Calculated properties

At the DFT (r2SCAN) level, LiMnSnS4 (space group Imma) shows a field gradient Vzz (Li) of 0.00 ×10²¹ V/m², a field gradient Vzz (Mn) of 0.82 ×10²¹ V/m², a field gradient's asymmetry (Mn) of 0.93, a quadrupole coupling size (Mn) of 6.51 MHz, a highest NQR line (Mn) of 1.74 MHz and a field gradient Vzz (Sn) of 7.29 ×10²¹ V/m².